PBEsol predicts that the clean GaAs(110) surface with an adsorbed Nb_5 cluster (lowest form found, unreacted with the surface) (remark: the same calculation in r2SCAN+rVV10 missed its lab check; an atom lies within the surface; rests on an intact structure that is metastable against reacting with the surface) has a binding energy per atom relative to isolated adatoms (positive = bound) of 1.27 eV, an energy per metal atom referenced to the bulk phase of the metal of 1.26 eV and an energy to split into supported clusters of 3 and 2 atoms of 1.10 eV.

r²SCAN+rVV10 predicts that a 2-atom indium cluster supported on bare β-Si3N4(0001) (lowest form found, unreacted with the surface) (remark: this method missed its lab check; the surface is metastable, as it has a lower form) has a binding energy per atom relative to isolated adatoms (positive = bound) of 0.33 eV, an energy required to detach a single atom from the cluster onto the bare surface as an isolated adatom of 0.66 eV and an average binding energy per atom of the supported cluster, free-atom reference (positive = bound) of 3.43 eV.

PBEsol predicts that In_3 on clean Ge(100)-p(2×2) with buckled dimers (lowest form found, unreacted with the surface) (remark: the same calculation in r2SCAN+rVV10 missed its lab check; may include a change of the surface itself) has a binding energy per atom relative to isolated adatoms (positive = bound) of 0.23 eV, an energy required to detach a single atom from the cluster onto the bare surface as an isolated adatom of 0.20 eV and an average binding energy per atom of the supported cluster, free-atom reference (positive = bound) of 2.81 eV.

rev-vdW-DF2 gives the clean MgO(100) surface with an adsorbed Fe_4 cluster (lowest form found, unreacted with the surface) (remark: the same calculation in r2SCAN+rVV10 missed its lab check; a larger cell may hold a lower, longer shape) a binding energy per atom relative to isolated adatoms (positive = bound) of 1.36 eV, an energy required to detach a single atom from the cluster onto the bare surface as an isolated adatom of 2.29 eV, an energy per metal atom referenced to the bulk phase of the metal of 2.23 eV, an average binding energy per atom of the supported cluster, free-atom reference (positive = bound) of 2.81 eV and an energy to split into supported clusters of 2 and 2 atoms of 2.58 eV.

PBEsol gives Pd_4/ML-MoTe2 (ML = monolayer) (lowest form found, unreacted with the surface) (remark: the same calculation in r2SCAN+rVV10 missed its lab check; rests on an intact structure that is metastable against reacting with the surface) a binding energy per atom relative to isolated adatoms (positive = bound) of 0.16 eV, an energy required to detach a single atom from the cluster onto the bare surface as an isolated adatom of 0.25 eV, an energy per metal atom referenced to the bulk phase of the metal of 1.33 eV, an average binding energy per atom of the supported cluster, free-atom reference (positive = bound) of 3.12 eV and an energy to split into supported clusters of 2 and 2 atoms of 1.03 eV.

PBEsol predicts that Ag_5 on clean Si(100)-p(2×2) with buckled dimers (lowest form found, unreacted with the surface) (remark: the same calculation in r2SCAN+rVV10 missed its lab check; may include a change of the surface itself) has a binding energy per atom relative to isolated adatoms (positive = bound) of 0.22 eV and an energy required to detach a single atom from the cluster onto the bare surface as an isolated adatom of 0.33 eV.

r²SCAN+rVV10 predicts that Nb_6/ML-MoSe2 (ML = monolayer) (lowest form found, unreacted with the surface) (remark: this method missed its lab check) has a binding energy per atom relative to isolated adatoms (positive = bound) of 2.25 eV, an energy required to detach a single atom from the cluster onto the bare surface as an isolated adatom of 3.17 eV, an energy per metal atom referenced to the bulk phase of the metal of 2.34 eV, an average binding energy per atom of the supported cluster, free-atom reference (positive = bound) of 4.42 eV and an energy to split into supported clusters of 3 and 3 atoms of 4.30 eV.

PBEsol predicts that a 2-atom Mg cluster on bare InP(110) (lowest form found, unreacted with the surface) (remark: the same calculation in r2SCAN+rVV10 missed its lab check; the intact adatom is only metastable; the flat form isn't level) has a binding energy per atom relative to isolated adatoms (positive = bound) of -0.23 eV and an energy required to detach a single atom from the cluster onto the bare surface as an isolated adatom of -0.45 eV.

rev-vdW-DF2 predicts that the clean GaN(10-10) surface with an adsorbed Co_3 cluster (lowest form found, unreacted with the surface) (remark: the same calculation in r2SCAN+rVV10 missed its lab check; the intact adatom is only metastable; a much lower form may have been missed) has a binding energy per atom relative to isolated adatoms (positive = bound) of 0.85 eV and an energy required to detach a single atom from the cluster onto the bare surface as an isolated adatom of 1.07 eV.

PBEsol predicts that a 4-atom Mn cluster on Cu(100) (lowest form found, unreacted with the surface) (remark: the same calculation in r2SCAN+rVV10 missed its lab check) has a binding energy per atom relative to isolated adatoms (positive = bound) of 0.44 eV, an energy required to detach a single atom from the cluster onto the bare surface as an isolated adatom of 0.80 eV, an average binding energy per atom of the supported cluster, free-atom reference (positive = bound) of 3.48 eV and an energy to split into supported clusters of 2 and 2 atoms of 0.88 eV.

r²SCAN+rVV10 gives Mn5 cluster on Ta(110) (lowest form found, unreacted with the surface) (remark: this method missed its lab check; its magnetic state differs between methods) a binding energy per atom relative to isolated adatoms (positive = bound) of 0.10 eV, an energy required to detach a single atom from the cluster onto the bare surface as an isolated adatom of 0.17 eV, an average binding energy per atom of the supported cluster, free-atom reference (positive = bound) of 3.55 eV and an energy to split into supported clusters of 3 and 2 atoms of 0.26 eV.

PBEsol predicts that the clean AlN(10-10) surface with an adsorbed Ti_4 cluster (lowest form found, unreacted with the surface) (remark: the same calculation in r2SCAN+rVV10 missed its lab check; the intact adatom is only metastable; the flat form isn't level) has a binding energy per atom relative to isolated adatoms (positive = bound) of 0.56 eV and an energy required to detach a single atom from the cluster onto the bare surface as an isolated adatom of 0.81 eV.

RPBE predicts that Mn_5 cluster on bare TiSi2(001) with the C54 (Strukturbericht) structure (lowest form found, unreacted with the surface) (remark: the same calculation in r2SCAN+rVV10 missed its lab check; rests on an intact structure that is metastable against reacting with the surface; the thin slab distorts; the surface is metastable, as it has a lower form) has a binding energy per atom relative to isolated adatoms (positive = bound) of 0.52 eV, an energy required to detach a single atom from the cluster onto the bare surface as an isolated adatom of 0.60 eV, an average binding energy per atom of the supported cluster, free-atom reference (positive = bound) of 2.68 eV and an energy to split into supported clusters of 3 and 2 atoms of 0.21 eV.

r²SCAN+rVV10 gives a 2-atom Al cluster on bare RuAl(110) (lowest form found, unreacted with the surface) (remark: this method missed its lab check; the program warned about an electronic state; the slab's magnetism may be an artefact) a binding energy per atom relative to isolated adatoms (positive = bound) of 0.04 eV, an energy required to detach a single atom from the cluster onto the bare surface as an isolated adatom of 0.07 eV, an energy per metal atom referenced to the bulk phase of the metal of -0.83 eV and an average binding energy per atom of the supported cluster, free-atom reference (positive = bound) of 4.57 eV.

PBEsol gives In_3 cluster on TiN(111) with F at 100% of the next-layer N sites (lowest form found, unreacted with the surface) (remark: the same calculation in r2SCAN+rVV10 missed its lab check; a larger cell may hold a lower, longer shape; an idealized termination) a binding energy per atom relative to isolated adatoms (positive = bound) of 0.27 eV, an energy required to detach a single atom from the cluster onto the bare surface as an isolated adatom of 0.66 eV and an average binding energy per atom of the supported cluster, free-atom reference (positive = bound) of 1.19 eV.

PBEsol predicts that a 4-atom indium cluster supported on monolayer PtSe2 in the 1T phase (lowest form found, unreacted with the surface) (remark: the same calculation in r2SCAN+rVV10 missed its lab check) has a binding energy per atom relative to isolated adatoms (positive = bound) of 0.16 eV, an energy required to detach a single atom from the cluster onto the bare surface as an isolated adatom of 0.32 eV, an average binding energy per atom of the supported cluster, free-atom reference (positive = bound) of 2.05 eV and an energy to split into supported clusters of 2 and 2 atoms of 0.58 eV.